{"formula": "orthorhombic Au₃S₂TaTe₂", "sg": "Cmm2, no. 35", "case": "-2.4% biaxial strain in (010), no Poisson relaxation", "xc": "HSE06@PBE", "calculated band gap [eV]": 1.45}